First-principles data

RuCoAl₂ [P2₁], ε_biax = +3% in the (100) plane | PET-OMAD-S (machine-learned potential) | strain-induced change in total energy 20.39 meV atom⁻¹ | mean in-plane stress (negative in compression) 8.021 GPa
Mg₅ZnO₆ [C2/m], ε_biax = +2% in the (001) plane | PET-MAD-S 1.6 (machine-learned potential) | strain-induced change in total energy 7.740 meV atom⁻¹ | mean in-plane stress (negative in compression) 6.368 GPa
Sr2HfTiO6 [Pmm2], +4.5% shear strain between [010] and [100] | PET-MAD-S 1.6 (machine-learned potential) | strain-induced change in total energy 7.681 meV atom⁻¹ | shear component of the stress tensor 4.200 GPa
ZrGe₂SiO₈ [Cmmm], ε_biax = +0.8% in the (001) plane | revPBE | strain-induced change in total energy 1.115 meV atom⁻¹ | mean in-plane stress (negative in compression) 2.123 GPa
La3In4Cl [I4/mcm], -1.5% biaxial strain in the (100) plane | PET-OMat-S (machine-learned potential) | strain-induced change in total energy 4.627 meV atom⁻¹ | mean in-plane stress (negative in compression) -1.744 GPa
ordered W₀.₅Mo₀.₅Si₂ [C2/m], ε_biax = +2% in the (001) plane | PET-OMAD-S (machine-learned potential) | strain-induced change in total energy 14.46 meV atom⁻¹ | mean in-plane stress (negative in compression) 8.533 GPa
In₅AlP₅As [P3m1], uniaxially strained by +2.4% along [11̄00], zero transverse strain | PET-OMAD-S (machine-learned potential) | strain-induced change in total energy 5.004 meV atom⁻¹ | uniaxial stress (+ tensile, − compressive) 2.612 GPa
ordered Mg₀.₂₅Zn₀.₇₅O [P4̄3m], -3% uniaxial deformation along [001] | rigid-ion Morse (force field) | strain-induced change in total energy 1.172 meV atom⁻¹ | uniaxial stress (+ tensile, − compressive) -0.965 GPa
Pb₄S₂SeTe [Cmmm], +2% uniaxial deformation along [010] | PET-OMat-S (machine-learned potential) | strain-induced change in total energy 3.617 meV atom⁻¹ | uniaxial stress (+ tensile, − compressive) 1.872 GPa
YVS6, sheet, +2.4% biaxial strain in its plane | SevenNet-0 (machine-learned potential) | strain-induced change in total energy 4.276 meV atom⁻¹ | avg. in-plane σ2D (tension > 0) 1.112 N/m
Al₅NP₄ [Imm2], +1.6% uniaxial deformation along [010] | GFN1-xTB (tight binding) | strain-induced change in total energy 1.542 meV atom⁻¹ | uniaxial stress (+ tensile, − compressive) 1.576 GPa
HgPSe₃ [C2/m], ε_biax = -1% in the (001) plane | PET-MAD-S 1.6+D3(BJ) (machine-learned potential) | strain-induced change in total energy 1.413 meV atom⁻¹ | mean in-plane stress (negative in compression) -0.901 GPa